Within rev-vdW-DF2, HF adsorbed on Mo(110) precovered with 7.1 F per nm² (1.12 nm² cell) (remark: the layer rearranges into a higher form than its reference, and a lower one may exist; an adsorbed state may be short-lived) is found to have a shortest F–Mo bond length between adsorbate and surface of 2.27 Å and a F-H bond length of the adsorbed species of 1.00 Å.